Calculated properties

rev-vdW-DF2 gives the band of the rock of CH3 bonded to Si (mixed with the antisymmetric Si-C stretch of CH3 bonded to Si; the 3rd highest in wavenumber of 3 such; one mode per cell) at the reacting site after the step O-H* + SiMe3(NEt2) → O-SiMe2(NEt2)* + CH4 on a-SiO$_2$ (4.1 OH/nm²) (computational cell 1.5 nm² in area) (remark: not checked against measurements; one small patch, and a learned potential made the glass; the product may have lower forms) an infrared band strength per cell for out-of-plane polarisation of 1.9 km/mol.